Computed values

According to HSE06, MgIrP (space group P21/c) has a D(E) averaged from about 0.4 eV below to about 0.4 eV above EF of 0.128 states/eV per atom.
According to PBEsol, a neutral Fe monovacancy (6-fold site) in Ce4Fe3B6 (space group R-3m) (52-atom cell) has a D(E) averaged from about 0.4 eV below to about 0.4 eV above EF of 1.212 states/eV per atom, an electron spin polarization in an energy window around EF of -2.56 %, a total magnetic moment per cell of 7.113 μB and a maximum atom-resolved spin moment of 2.483 μB.
At the r2SCAN level, a neutral Sb-on-Ga antisite defect (site 4 of 4) in Ga4AlPSb4 (space group Imm2) (30-atom cell) shows a mean outward displacement of first-shell atoms from the defect site of 0.230 Å and a largest atomic shift in the host crystal of 0.395 Å.
According to r2SCAN, a film, in (101) orientation, of Sc3Ru2Pt (about 12 Å thick ({310} on the underlying cubic axes), with Rh for the outermost Ru) has a calculated energy band gap of 0.0 eV.
According to LDA+SOC, Rb2MgCrH6 (space group P-3m1) has a magnetization M of 0.2 μB per atom.
According to r2SCAN, the (010) surface of V9W (space group P21/m) (8.4 Å film) has a mean nearest-neighbor separation of 2.472 Å, a geometric slab thickness excluding atomic radii of 6.265 Å and a smallest interatomic separation of 2.449 Å.
According to TM, the (101) surface of BaIr2Sn2 (space group I4/mmm) (4.2 Å film) has a D(E) averaged from about 0.2 eV below to about 0.2 eV above EF of 0.475 states/eV per atom.
At the r2SCAN level, V substituting for Ge in CaGeO3 perovskite (space group Pnma) (1 in 8) shows a calculated highest occupied to lowest unoccupied eigenvalue gap of 0.798 eV.
According to MACE-MPA-0 (machine-learned potential), the (100) surface of Pd4Sn (space group Fdd2) (4.8 Å film) (remark: doubtful: the cells may differ in a second way, such as a distortion that only some of them made, so their differences needn't come from the stated change) has a γ_surf of 1.0 J m-2.
At the PBEsol level, a neutral Sb-on-Ge antisite defect (site 2 of 2) in La8Ge5Sb (space group I-4) (28-atom cell) shows a D(E) averaged from about 0.4 eV below to about 0.4 eV above EF of 0.668 states/eV per atom.
At the HSE06 level, a neutral Sn vacancy (site 2 of 3) in Sn3Si13 (space group R3m) (48-atom cell, Si-rich) (remark: doubtful: it includes the strain energy of another functional's geometry) shows an E_f of 3.8 eV.
At the PBEsol+DMFT level, substitutional Br on the O site (site 1 of 4) in beta-Ba2TiO4 (1 in 16) shows a largest screened d-shell local moment in the paramagnetic phase of 0.846 μB and a largest instantaneous d-electron local moment of 1.378 μB.
According to PBEsol, the (10-10) surface of TiRhP (space group P-62m) (5.4 Å film) (remark: doubtful: the cell's symmetry or starting geometry may have kept it from a lower structure) has a D(E) averaged from about 0.2 eV below to about 0.2 eV above EF of 1.463 states/eV per atom.
According to PBEsol, a LaCo2SiP(100) slab (space group I4mm) (7.9 Å film) has a D(E) averaged from about 0.2 eV below to about 0.2 eV above EF of 0.624 states/eV per atom and a maximum atom-resolved spin moment of 0.000 μB.
According to r2SCAN, Pt3AgGa2 (space group P4/mmm) has a formation energy per atom of -0.5 eV atom⁻¹.
At the HSE06+D3 level, Hf2ZrTiSe8 (space group C2/m) shows a volume per atom of 25 A^3/atom.
At the r2SCAN level, a neutral Ge monovacancy (5-fold site) in Ca2Cu4AlGe3 (space group P-4m2) (30-atom cell) shows a mean outward displacement of first-shell atoms from the defect site of 0.017 Å and a largest atomic shift in the host crystal of 0.180 Å.
According to PBEsol, an AlNbO4(110) slab (space group I41md) (9.1 Å film) has a VBM depth below vacuum of 7.8 eV.
According to HSE06, a neutral Al-on-Zn antisite defect in Pt5ZnAl2 (space group Cmmm) (32-atom cell) has a D(E) averaged from about 0.4 eV below to about 0.4 eV above EF of 0.138 states/eV per atom.
At the HSE12+SOC level, a TaVW4(110) slab (space group P4/mmm) (4.4 Å film) shows a calculated energy band gap of 0.0 eV.
At the r2SCAN level, Ta5Nb2Co6 (space group R-3m) shows a D(E) averaged from about 0.4 eV below to about 0.4 eV above EF of 0.972 states/eV per atom.
At the r²SCAN+D3(BJ)-ATM level, the (110) surface of VInF3 (space group C2/m) (11.1 Å film) shows a magnetization M of 0.5 μB per atom.
At the vdW-DF3-opt2 level, VMo5 (space group Cmmm) shows a D(E) averaged from about 0.2 eV below to about 0.2 eV above EF of 0.552 states/eV per atom.
According to PBEsol, IrCo6Ni (space group P-6m2) has a D(E) averaged from about 0.4 eV below to about 0.4 eV above EF of 1.090 states/eV per atom, an electron spin polarization in an energy window around EF of -23.38 % and a maximum atom-resolved spin moment of 1.623 μB.
At the optB88-vdW level, the (010) surface of V5Ge (space group Cmmm) (18.4 Å film) shows a calculated energy band gap of 0.0 eV.
According to r2SCAN, Nb2CrW2 (space group C2/m) has a volume per atom of 16 A^3/atom.
According to PBEsol, substitutional Bi on the Zr site (site 1 of 2) in Hf3Zr4TaN8 (space group R-3m) (1 in 8) has a D(E) averaged from about 0.4 eV below to about 0.4 eV above EF of 0.356 states/eV per atom.
According to HISS, a neutral In monovacancy (site 2 of 5) in In5AlN3As3 (space group Cm) (36-atom cell) has a D(E) averaged from about 0.4 eV below to about 0.4 eV above EF of 0.134 states/eV per atom.
According to r2SCAN, Ca8Bi3AsO2 (space group Amm2) has a formation energy per atom of -1.8 eV atom⁻¹.
At the r2SCAN level, substitutional Al on the Pt site in Hf4PtPd (space group P4/mmm) (1 in 4) shows an a of 3.253 Å, a c lattice constant of 11.02 Å, an average bond length at the dopant site (8 nearest neighbors) of 2.910 Å and a relative variation of the volume per atom of 0.877 %.
At the rVV10 level, MnGeCl4 (space group C2/m) shows a modulus of rigidity (Hill average) of 11.33 GPa, a Young's modulus (Voigt–Reuss–Hill average) of 29.38 GPa, a maximum atom-resolved spin moment of 4.482 μB and a VRH Poisson's ratio of 0.297.
According to LDA+U, the (001) surface of TiVO4 (space group P21/m) (17.9 Å film) (remark: doubtful: it includes the strain energy of another functional's geometry) has a γ_surf of 1.0 J m-2.